SbO [P-3m1, #164]; rVV10; density of states within about 0.4 eV of the Fermi level 0.191 states/eV per atom
Ag2Pd2Al3 [Imm2]; r2SCAN+D3(BJ); density of states within about 0.4 eV of the Fermi level 0.293 states/eV per atom
In2ZnHfLi2 [I4mm, #107]; GGA-PBEsol; density of states within about 0.4 eV of the Fermi level 0.360 states/eV per atom; shear modulus (Hill average) 38.55 GPa; Young's modulus (Hill average) 94.16 GPa; highest zone-centre vibration of the computed cell 383.9 cm⁻¹; energy of mixing from Li2HfZn3 and Li2HfIn3 in the P4/mmm structure -4.507 meV/atom; Poisson's ratio (Hill average) 0.221
TaRe3S4Se4 [P3m1]; r2SCAN+D3(BJ); density of states within about 0.4 eV of the Fermi level 0.547 states/eV per atom; spin polarisation near the Fermi level 33.60 %; largest spin moment on one atom 0.677 μB
InCuAuY [Imm2, #44]; r2SCAN+D3(BJ)-ATM+SOC; density of states within about 0.4 eV of the Fermi level 0.349 states/eV per atom
Rh2IrSi2 [C2/m, #12]; HSE; density of states within about 0.4 eV of the Fermi level 0.187 states/eV per atom; energy of mixing from Ir3Si2 and Rh3Si2 in the P-3m1 structure 9.562 meV/atom
MoSi5C6 [P3m1, #156]; r²SCAN; density of states within about 0.4 eV of the Fermi level 0.169 states/eV per atom
Ni4Mo [I4/m, #87]; GGA-PBEsol; density of states within about 0.4 eV of the Fermi level 1.055 states/eV per atom; shear modulus (Hill average) 100.9 GPa; Young's modulus (Hill average) 266.9 GPa; elastic constant C11 355.8 GPa; elastic constant C12 185.9 GPa; elastic constant C13 211.9 GPa [experimental value: Ni0.8Mo0.2 (alloy, Fm-3m): Young's modulus = 189 GPa (film, electrodeposited, 29 wt% Mo, about 6 nm grains, nanoindentation)]
Cr3WSb8 [P422]; GGA-PBEsol; density of states within about 0.4 eV of the Fermi level 0.633 states/eV per atom; spin polarisation near the Fermi level 23.33 %; largest spin moment on one atom 2.892 μB
Au2BaSi2 [Fmmm, #69]; TM; density of states within about 0.4 eV of the Fermi level 0.369 states/eV per atom
Mg2Sc3TiC2Sn2 [Fmmm]; DFT-LDA; density of states within about 0.4 eV of the Fermi level 0.378 states/eV per atom
Ta5HfN6 [P-6m2, #187]; DFT-LDA; density of states within about 0.4 eV of the Fermi level 0.211 states/eV per atom
LaCuAl2Ga [Fmm2]; SG4; density of states within about 0.4 eV of the Fermi level 0.314 states/eV per atom; energy of mixing from LaCuGa3 and LaCuAl3 in the I4mm structure -42.10 meV/atom
Nb3Ta2TiN6 [P3m1, #156]; r2SCAN+D3(BJ); density of states within about 0.4 eV of the Fermi level 0.279 states/eV per atom
ReTi2V9 [Cmmm, #65], (010)-plane biaxial strain: +3%, cell clamped out of plane; DFT-LDA; density of states within about 0.4 eV of the Fermi level 1.574 states/eV per atom
Ni3Se5O [R3, #146]; HSE; density of states within about 0.4 eV of the Fermi level 0.311 states/eV per atom
W4GeSi7 [Pmm2, #25]; r²SCAN; density of states within about 0.4 eV of the Fermi level 0.109 states/eV per atom
NiPt4 [I4/m, #87]; MS-B86bl; density of states within about 0.4 eV of the Fermi level 1.319 states/eV per atom; spin polarisation near the Fermi level -22.43 %; largest spin moment on one atom 0.950 μB
PbSnMgAs2 [Cm, #8]; optB88-vdW; density of states within about 0.4 eV of the Fermi level 0.255 states/eV per atom
Ti2TaMoNb2C6 [C2]; r2SCAN+SOC; density of states within about 0.4 eV of the Fermi level 0.326 states/eV per atom
magnetite (Fe3O4) [Fd-3m]; r2SCAN+rVV10; density of states within about 0.4 eV of the Fermi level 0.466 states/eV per atom; spin polarisation near the Fermi level -99.85 %; largest spin moment on one atom 3.960 μB [experimental value: ordered moment = 4 μB (powder, for Fe, 298 K, A (tetrahedral) site, room temperature uncertain)]
PbSn [P4/mmm, #123]; WC; density of states within about 0.4 eV of the Fermi level 0.480 states/eV per atom
SnWTa2S8 [P3m1, #156], same cell size and shape as Ta2WSnSe8; vdW-DF-cx; density of states within about 0.4 eV of the Fermi level 0.387 states/eV per atom
Al2Hf [P6/mmm, #191]; r²SCAN; density of states within about 0.4 eV of the Fermi level 0.460 states/eV per atom; highest zone-centre vibration of the computed cell 432.3 cm⁻¹